Calculated properties

When the band of the Si-H stretch of SiH bonded to Ge and two Si (2 modes per cell) at the reacting site before the step H* + H* → H2(g) (at two bonded surface atoms (Si-H and Ge-H)) on H-covered Si(110) surface (1.3 nm² per periodic cell) is calculated with PBEsol (remark: not checked against measurements; rough, from few k-points), the infrared intensity per cell, sum of the two in-plane polarizations is 130 km/mol.
When the band of the O-H stretch of weakly hydrogen-bonded OH bonded to Ga and Si (one mode per cell) at the reacting site after the step O-H* + GaMe3 → O-GaMe2* + CH4 on α-cristobalite SiO2(101) with 4.9 single silanols per nm² (1.6 nm² cell) is calculated with PBEsol (remark: not checked against measurements; the product may have lower forms), the infrared intensity per cell for polarization perpendicular to the surface is 7.8 km/mol.